Calculated properties

r²SCAN predicts that Ra2InZrO6 (#225) has an energy of formation of -2.74 eV per atom.
r2SCAN+rVV10 predicts that antimony selenide (#14) has an energy of formation of -0.26 eV per atom. In experiments on Sb2Se3 (Pnma), the formation enthalpy is -30.5 kcal/mol, or -0.265 eV/atom (298 K, high-temperature calorimetry).
r²SCAN gives Hf6NiBi2 (P-62m) an energy of formation of -0.31 eV per atom.
r²SCAN predicts that NiRu3As4 (#6) has an energy of formation of -0.32 eV per atom.
r²SCAN predicts that CaRh4P3 (P4/mmm) has an energy of formation of -1.00 eV per atom.
r2SCAN+rVV10 gives C9H11AlO2Se (P-1) an energy of formation of -0.28 eV per atom.
r²SCAN predicts that Ba5Au2Zn (I4/mcm) has an energy of formation of -0.44 eV per atom.
r2SCAN+U gives RbSrMoF6 (#74) an energy of formation of -3.32 eV per atom.
r²SCAN gives Mg3Zr13 (#38) an energy of formation of 0.04 eV per atom.
r²SCAN gives FeRh2 (#65) an energy of formation of -0.10 eV per atom.
r²SCAN predicts that Cu5Al (#12) has an energy of formation of -0.13 eV per atom.
r²SCAN predicts that Sc6NiGe2 (#189) has an energy of formation of -0.61 eV per atom.
r²SCAN gives ScZrTi2As2 (I4mm) an energy of formation of -1.11 eV per atom.
r²SCAN gives MnFeGa2 (#123) an energy of formation of -0.18 eV per atom.
r2SCAN+U predicts that CuMn2(PO4)3 (#2) has an energy of formation of -2.10 eV per atom.
r²SCAN predicts that Ti3Mn2Rh (#123) has an energy of formation of -0.42 eV per atom.
r²SCAN gives Hf3ZnGa3 (#12) an energy of formation of -0.53 eV per atom.
r²SCAN predicts that Ni3PtO (#221) has an energy of formation of -0.27 eV per atom.
r2SCAN+rVV10 gives Sr2TbPaP4 (#10) an energy of formation of -1.54 eV per atom.
r²SCAN gives Ca2CuIrO6 (#14) an energy of formation of -1.83 eV per atom.
r²SCAN predicts that Y6CTe3S2 (C2/m) has an energy of formation of -1.68 eV per atom.
r2SCAN+rVV10 predicts that C17H16O2 (#2) has an energy of formation of -0.13 eV per atom.
r²SCAN gives MoRhPd4 (#10) an energy of formation of -0.05 eV per atom.
r2SCAN+rVV10 predicts that CoSbTe3 (#62) has an energy of formation of -0.10 eV per atom.